Simulation summary

Compound  Case  Method  Remark  Result
scission of surface-bound MoO(CH3)Cl3 into surface-bound MoOCl3 and CH3 on Mo(111)  -  optB88-vdW//rev-vdW-DF2  the same calculation in rev-vdW-DF2 missed its lab check; only an estimate, as no saddle converged; a reactant or product has no intact minimum; further bonds break past the saddle  E_a from the adsorbed reactant 0.97 eV
surface reaction HCHO* → CH2* + O* on the Al-terminated γ-TiAl(110) surface  -  rev-vdW-DF2  this method missed its lab check; a structure isn't fully relaxed  E_a from the adsorbed reactant 0.68 eV; transition-state level on the energy profile, with the gas-phase reactant as zero -1.47 eV
surface reaction CH3C(C)N_ads → CH3CC_ads + N_ads on NiAl(110), Al/Ni termination  -  r2SCAN+rVV10//rev-vdW-DF2  the same calculation in rev-vdW-DF2 missed its lab check  E_a from the adsorbed reactant 1.27 eV
dissociation of Si(CH3)3(OC(CF3)(CHC(CF3)(O)))* into Si(CH3)2(OC(CF3)(CHC(CF3)(O)))* and CH3* on Ir(111)  -  RPBE//rev-vdW-DF2  the reactant is unbound in this method, so this means little  E_a from the adsorbed reactant 1.37 eV
decomposition of NH3* into NH2* and H* over the Mo/Si-terminated (110) facet of MoSi2 in its tetragonal phase  -  optB88-vdW//rev-vdW-DF2  the same calculation in rev-vdW-DF2 missed its lab check  E_a from the adsorbed reactant 1.58 eV; transition-state level on the energy profile, with the gas-phase reactant as zero 0.39 eV
the reaction CH2CHC(O)CHC* → CHCHC(O)CHC* + H* on Ru(0001)  -  RPBE//rev-vdW-DF2  -  E_a from the adsorbed reactant 0.53 eV
scission of surface-bound Al(CH3)2Cl into surface-bound Al(CH3)Cl and CH3 on Cu(111)  -  RPBE//rev-vdW-DF2  -  E_a from the adsorbed reactant 0.53 eV; transition-state level on the energy profile, with the gas-phase reactant as zero 0.53 eV
the reaction CH3CH2CH2CH2* → CH3CH2CH2CH* + H* on Pt(111)  -  RPBE//rev-vdW-DF2  -  E_a from the adsorbed reactant 0.78 eV
surface decomposition of CHC* to C2* + H* on the Al termination of Al3Ti(110)  -  r2SCAN+rVV10//rev-vdW-DF2  the same calculation in rev-vdW-DF2 missed its lab check  E_a from the adsorbed reactant 1.21 eV
the reaction Al(CH3)ClI* → AlClI* + CH3* on Al-terminated Al3Ta(110)  -  optB88-vdW//rev-vdW-DF2  the same calculation in rev-vdW-DF2 missed its lab check; the saddle has no imaginary mode on a rigid slab  E_a from the adsorbed reactant 0.79 eV; transition-state level on the energy profile, with the gas-phase reactant as zero -1.30 eV
reaction H2* → 2 H* on Si-terminated CoSi2(111) precovered with 13.5 Si per nm²  1.12 nm² cell  rev-vdW-DF2  this method missed its lab check on clean surfaces' barriers; the saddle has no imaginary mode on a rigid slab  E_a from the adsorbed reactant 0.67 eV; reverse E_a relative to isolated adsorbed products 1.38 eV; transition-state level on the energy profile, with the gas-phase reactant as zero 0.60 eV
the reaction CH2C(O)CHC(C)O* → CC(O)CHCO* + CH2* on Co(0001)  -  RPBE//rev-vdW-DF2  -  E_a from the adsorbed reactant 1.00 eV